1. gas-phase protolysis Ru(EtCp)(dmpd) + N2H4 → Ru(NH2NH)(dmpd) + EtCpH, EtCpH: 1-ethylcyclopentadiene, dmpd: 2,4-dimethylpentadienyl: ωB97X-D3(BJ) activation entropy at 298 K and 1 bar relative to the separated reactants on the singlet surface -184.8 J/(mol K), ZPVE term in the enthalpy barrier for the singlet channel with respect to infinitely separated reactants -8.6 kJ mol⁻¹
2. native-oxide model for ruthenium consisting of a disordered RuO2 layer on Ru(0001) with 3.8 OH per square nanometre, reaction O-[C3H9Si]* + Hf(NMe2)4 → O-Hf(NMe2)3* + [C3H9Si]NMe2 (Hf(NMe2)4 = tetrakis(dimethylamido)hafnium) at a full inhibitor layer of (dimethylamino)trimethylsilane (bound by SiMe3(NMe2) + H* → SiC3H9* + C2H7N; 2.5 per nm²), 1.57 nm² periodic slab, gas held at 10 Pa: transition-state theory on rev-vdW-DF2//r²SCAN+rVV10 (remark: not checked against measurements; a structure isn't fully relaxed; an upper limit; from a constrained structure, not a true saddle; its electronic state is in doubt; one patch of a glass that a learned potential made; the true top may be higher; with estimated vibrations) lg(k/s⁻¹) for the reaction starting from the adsorbed state, 250 °C -14.4
3. a shorted capacitor of wurtzite AlN (0001) between Ag(110) electrodes, 8 cation planes thick, fcc Ag strained to fit the film, abrupt single-domain model: RPBE on r²SCAN+rVV10 geometries (remark: not checked against measurements; the electrode is strained by up to 7.0%; an electrode reconstructed) out-of-plane electric field in the film (negative when opposite to the polarization) -7.5 MV/cm
4. gas-phase reaction AlH3(N(CH3)3) → AlH3 + N(CH3)3: RPBE//PBE0-D3(BJ) (remark: the same calculation in ωB97M-V missed its lab check) molar enthalpy of reaction at 298 K 93.8 kJ mol⁻¹
5. cyclo[CH(CH3)CH2CH2CH2CH2] adsorbed on Pt(111): optB88-vdW//rev-vdW-DF2 (remark: the same calculation in rev-vdW-DF2 missed its lab check) adsorption energy, with more negative values meaning stronger binding -0.89 eV, E_form using CH4 gas and H2 gas as references 3.14 eV
6. a-GaZnO (Ga:Zn = 5:1), Ga atom (bonded to 4 O; 3.80 Å from the defect) at an O vacancy holding one H (charge -1; as H on metal; the missing O was bonded to 3 Ga; nearest metals Ga at 1.6 Å, Ga at 1.8 Å, Ga at 2.1 Å, Ga at 3.4 Å and Ga at 3.4 Å): r2SCAN (remark: not checked against measurements; a learned potential made the glass; metals trap two of the electrons, and in HSE06 such forms are almost never as stable as charge +1; without the cell's charged background, about 0.2 eV higher per unit of positive charge; with the core hole its sign may differ) initial-state Ga 1s core-level shift (CLS) from the mean Ga binding energy in the defect-free film -0.40 eV, initial-state contribution to the Ga 1s binding energy shift, referenced to the same atom with no defect present 0.03 eV
7. the gas-phase dissociation SiClBr2 → SiClBr + Br: ωB97M-V//ωB97X-D3(BJ) (remark: not checked against measurements) D_0 1.97 eV
8. polar Pca2₁ phase of ZrO2 with 6.25 cat.% Ce, (111)-oriented film, ε = +2% (biaxial), one Zr30Ce2O64 special quasirandom structure, monodomain, x1 along the long cell axis, x3 along P referenced to fluorite: PBEsol (remark: not checked against measurements) stiffness coefficient C11 285 GPa, stiffness coefficient C22 352 GPa, stiffness coefficient C33 349 GPa, stiffness coefficient C23 114 GPa, stiffness coefficient C13 84 GPa, stiffness coefficient C12 107 GPa
9. the gas-phase dissociative electron attachment e⁻ + TiCl(NH3) → Ti(NH3) + Cl⁻: PBE0-D3(BJ)//ωB97X-D3(BJ) (remark: not checked against measurements; a ground state's spin is unsure) thermochemical threshold at 0 K 1.51 eV
10. α-quartz SiO2(0001) with 9.7 geminal silanols per nm², etch step (*O)2SiF2 + Cl2(g) → (*O)SiClF2 + *OCl (Cl2 breaking the Si-O back bond), 1.44 nm² cell: RPBE//r²SCAN+rVV10 (remark: not checked against measurements) adsorption energy E_ads before reaction (negative = exothermic) 0.06 eV
11. reduced-density amorphous InGaZnO4 (ρ = 5.24 g cm⁻³), O atom (neighbours In at 2.13 Å (which has 5 O), In at 2.15 Å (6 O), In at 2.16 Å (6 O)), defect-free, melt-quenched sample 2: HSE06 ΔSCF on r²SCAN geometries (remark: not checked against measurements; a learned potential made the glass) O 1s XPS binding energy shift vs. the mean over O atoms in the defect-free film -0.61 eV
12. otherwise adsorbate-free Ge(001)-(2×1), reaction SiH2Cl* → SiH2* + Cl* (decomposition of an adsorbed fragment; the group's Cl moves to a surface Ge atom that is bonded to its site, and its Si atom bonds to a surface Ge atom that is bonded to its site) at neighbouring atoms of two dimers in one row (Ge-SiH2Cl and Ge-Cl), slab model with a 2.56 nm² lateral cell: transition-state theory on HSE06-D3(BJ)//r²SCAN+rVV10 (remark: r2SCAN+rVV10 missed its lab check on barriers) log10 of the rate constant in s⁻¹ at 300 °C 6.5, log10 of the rate constant in s⁻¹ at 400 °C 7.3, log10 of the rate constant in s⁻¹ at 500 °C 8.0